formula	space group	system	functional	computed energy gap [eV]
rhombohedral In2Ga2PAs3	R3m	at 1 GPa	HSEsol	0.56